DFT results

With r²SCAN with spin–orbit coupling, we obtain for CsLiScBr5 [C2/c] a r2SCAN gap with the coupling of 3.20 eV.

With r²SCAN with spin–orbit coupling, we obtain for Zr(Se₂O₅)(SeO₄) [Cc] a r2SCAN gap with the coupling of 3.81 eV.

With r²SCAN with spin–orbit coupling, we obtain for Cs3KPo2 [P-4m2] a r2SCAN gap with the coupling of 1.29 eV.

Calculations on Cs₃Cd₂Cl₄F₃ [Imm2] with r²SCAN with spin–orbit coupling yield a r2SCAN gap with the coupling of 3.85 eV.

With r²SCAN with spin–orbit coupling, we obtain for TlIF₆ [R3̄m] a r2SCAN gap with the coupling of 3.38 eV.

With r²SCAN with spin–orbit coupling, we obtain for KPd2O3 [R-3m] a r2SCAN gap with the coupling of 0.54 eV.

With r²SCAN with spin–orbit coupling, we obtain for LiTlMoO₄ [Cm] a r2SCAN gap with the coupling of 3.81 eV.

Calculations on Hg2CdF6 [P42/mnm] with r²SCAN with spin–orbit coupling yield a r2SCAN gap with the coupling of 1.40 eV.

With r²SCAN with spin–orbit coupling, we obtain for RbSnPO4 [P21/m] a r2SCAN gap with the coupling of 3.85 eV.

Calculations on Cs₂RbScBi₂ [Ibam] with r²SCAN with spin–orbit coupling yield a r2SCAN gap with the coupling of 0.80 eV.

Calculations on FrCaI₃ [P6₃/mmc] with r²SCAN with spin–orbit coupling yield a r2SCAN gap with the coupling of 3.47 eV.

Calculations on Ag2GeTe2S [Cmc21] with r²SCAN with spin–orbit coupling yield a r2SCAN gap with the coupling of 0.22 eV.

With r²SCAN with spin–orbit coupling, we obtain for Nb2MoO8 [P1] a r2SCAN gap with the coupling of 2.33 eV.

With r²SCAN with spin–orbit coupling, we obtain for ordered ThTa₀.₅Nb₀.₅N₃ [P2₁/c] a r2SCAN gap with the coupling of 0.73 eV.

With r²SCAN with spin–orbit coupling, we obtain for VOF3 [P21/c] a r2SCAN gap with the coupling of 3.76 eV.

With r²SCAN with spin–orbit coupling, we obtain for Ag3Bi3GeS8 [R-3m] a r2SCAN gap with the coupling of 0.31 eV.

Calculations on ordered Mg₀.₂₅Cd₀.₇₅Cl₂ [R3̄m] with r²SCAN with spin–orbit coupling yield a r2SCAN gap with the coupling of 4.34 eV.

With r²SCAN with spin–orbit coupling, we obtain for GeAs₄Se₈ [F4̄3m] a r2SCAN gap with the coupling of 0.54 eV.

With r²SCAN with spin–orbit coupling, we obtain for BaAg2ZnF6 [P21/c] a r2SCAN gap with the coupling of 2.38 eV.

Calculations on C₄H₈ClF₂NO₂ [P2₁/c] with r²SCAN with spin–orbit coupling yield a r2SCAN gap with the coupling of 5.13 eV.

With r²SCAN with spin–orbit coupling, we obtain for Rb₂AlH₂F₃ [Cmmm] a r2SCAN gap with the coupling of 5.01 eV.

Calculations on Ca₄Te₃I₂ [C2/m] with r²SCAN with spin–orbit coupling yield a r2SCAN gap with the coupling of 2.16 eV.

With r²SCAN with spin–orbit coupling, we obtain for PbZn₂(BO₃)₂ [Pccn] a r2SCAN gap with the coupling of 3.72 eV.

With r²SCAN with spin–orbit coupling, we obtain for HgTiTeO₆ [P3̄1c] a r2SCAN gap with the coupling of 1.87 eV.